Calculated properties

Compound & Symmetry & System & Functional & Result \\
\hline
ordered Hf$_{0.25}$Ti$_{0.75}$O$_2$ & Cm & bismuth-for-titanium substitution (Bi$_\text{Ti}$) (site 1 of 3), 1-in-9 replacement & hybrid DFT (HSE06) & theoretical widest gap near the Fermi level 1.693 eV; theoretical gap between filled and empty levels 0.920 eV; net spin moment of the cell 1 μB; largest spin moment on one atom 0.127 μB \\
nickel(II) tungstate (NiWO$_4$) & P2/c & (001) slab, 9.8 Å thick film & DFT (PBEsol) & electron affinity 5.95 eV \\